Compound & Symmetry & Functional & Result \\
\hline
monoclinic Tl₃Ac₂UTe₆ & C2/m & r2SCAN+rVV10 & me* (DOS) 1.6 mₑ; effective DOS Nc (T = 300 K) 5.1e+19 cm⁻³; energy of the next same-spin conduction band above the lowest conduction band 0.02 eV; hole effective mass mp* 29 mₑ; hole DOS mass mdh 11 mₑ; effective DOS Nv (T = 300 K) 9.8e+20 cm⁻³ \\
monoclinic Si₂HI & P2₁ & r2SCAN+rVV10 & calculated lowest direct bandgap including spin-orbit interaction 1.30 eV \\
tetragonal TbScGe & I4/mmm & r²SCAN & L* 76; CIELAB a* 0.00; CIE b* 6; chroma in the CIE L*a*b* colour space 6 \\
monoclinic PbMgMn₂Cl₈ & P2/m & HSE06 & largest absolute integrated magnetization in any Mn atomic sphere 4.51 Bohr magnetons \\
tetragonal MgPd₂Au & P4/mmm & r²SCAN & incompressibility 140 GPa \\
triclinic Na₂AgSrF₈ & P1̄ & HSE06 & calculated minimum vertical gap between the valence and conduction bands 1.51 eV \\
Ca4MgTe5 & R-3m & r2SCAN+rVV10 & linear pressure coefficient of Eg -60.3 meV/GPa; calculated bandgap volume deformation potential αV 2.61 eV; calculated rate of change of the minimum vertical gap with the natural logarithm of volume 1.08 eV; modulus of hydrostatic compression 43.3 GPa \\
MnFeBr4 & C2/m & r2SCAN+U+rVV10 & mh* (∥ b) 1.1 mₑ; a-axis hole mass mh,a 1.8 mₑ \\
Cu6RhF12 & R-3 & r2SCAN+U & principal EFG component Vzz at the Cu site 9.10 ×10²¹ V/m²; copper electric field gradient (EFG) asymmetry parameter 0.41; unsigned quadrupole coupling constant (QCC) of Cu 48.4 MHz; highest NQR transition frequency for Cu 24.9 MHz; principal EFG component Vzz at the Rh site -1.34 ×10²¹ V/m²; rhodium electric field gradient (EFG) asymmetry parameter 0.00 \\
monoclinic C₂H₇MnO₈P & P2₁/c & r2SCAN+U+rVV10 & average partial charge on manganese by Bader partitioning 1.62 e; average partial charge on hydrogen by Bader partitioning 0.57 e; average partial charge on carbon by Bader partitioning 0.83 e; average partial charge on phosphorus by Bader partitioning 3.64 e; average partial charge on oxygen by Bader partitioning -1.36 e \\
orthorhombic Pr₂ThS₅ & Pnma & r²SCAN & E(VB) − E(VB−1) 0.00 eV \\
orthorhombic La₂Se₅ & Cmcm & HSE06 & calculated electronic band gap 0.00 eV \\
MnCuAl2 & P4/mmm & r²SCAN & magnetization M 0.00 μB per atom \\
monoclinic CsThBr₅ & C2/c & r2SCAN+rVV10 & Th–Br nearest-neighbor distance 2.77 Å; Cs–Br nearest-neighbor distance 3.60 Å \\
monoclinic Ba₂(O₂)F₂ & C2/m & r²SCAN & mean Bader basin volume V_Bader of Ba 23.5 Å3; mean Bader basin volume V_Bader of O 13.9 Å3; mean Bader basin volume V_Bader of F 15.9 Å3 \\
HfZr2Ni2Pt2As4 & Pm & r²SCAN & N(EF) 0.26 per eV per atom \\